DFT results

MAX-phase Cr2AlC, silicon replacing chromium (Si_Cr), 1 in every 16 substituted
functional: DFT (PBEsol)
remark: doubtful: the cells may be in different spin or electronic states, so their differences needn't come from the stated change
substitution energy: 2.16 eV

Mg4Rh7As6 (space group Im-3m, #229)
functional: AM05
N(E) within ~0.4 eV of EF: 0.351 states/eV per atom

Si4C (space group Imm2, #44), arsenic replacing silicon (As_Si) (site 2 of 5), 1 in every 40 substituted
functional: GFN1-xTB (tight binding)
N(E) within ~0.4 eV of EF: 0.118 states/eV per atom

TaNbRu4Rh2 (space group P4/mmm), W substituting for Nb, 1 in 4
functional: r2SCAN+rVV10
N(E) within ~0.4 eV of EF: 0.877 states/eV per atom

Au7In3 (space group P-3c1, #165)
functional: PET-MAD-S 1.6 (machine-learned potential)
formation energy: -0.14 eV atom⁻¹

Ba2MgO3 (space group C2/c), (001) surface, 18.7 Å film
functional: HISS
calculated band gap Eg: 4.41 eV

HfV6P4 (space group P-6m2, #187), neutral hafnium-on-vanadium antisite (Hf_V) (4-fold site), supercell size: 33 atoms
functional: TASK
N(E) within ~0.4 eV of EF: 0.731 states/eV per atom

Hf2ZrNbN4(11-20) slab (space group P-6m2, #187), 7.7 Å thick film
functional: r2SCAN+SOC
N(E) within ~0.2 eV of EF: 0.413 states/eV per atom

BaSr2Te2S (space group C2/c)
functional: HSE12s
calculated band gap Eg: 2.41 eV

rock-salt HfN, arsenic replacing nitrogen (As_N), 1 in every 27 substituted
functional: r2SCAN meta-GGA
remark: doubtful
substitution energy: 5.23 eV

Nb4Mo8Ir3Rh (space group Cm)
functional: r2SCAN+SOC
remark: doubtful: it includes the strain energy of another functional's geometry
ΔH_mix relative to NbMo2Ir (Ama2) and NbMo2Rh (Ama2): -0.989 meV/atom

Ga3B5N4As4 (space group Cm, #8), neutral nitrogen vacancy (V_N) (site 1 of 4), supercell size: 32 atoms
functional: HSE06 hybrid DFT
N(E) within ~0.4 eV of EF: 0.065 states/eV per atom